Simulation summary

DFT (PBEsol) gives MgPb3SnS5 in R3m (-1.2% uniaxial strain along [0001]) (remark: without LO-TO splitting) a top optical phonon of 274 cm-1.